1. Al1 Ca2 Cu3 Ga4 in P-4m2: DFT (r2SCAN) ε2 at 3 eV excluding the intraband (Drude) term 8.9, ε2 at 5 eV excluding the intraband (Drude) term 5.8